When W₂Co₄NiPt in Cmmm is calculated with BEEF-vdW (remark: doubtful: it includes the strain energy of another functional's geometry), the energy of mixing from WCo2Pt and WCo2Ni in the P4/mmm structure is -2.659 meV/atom.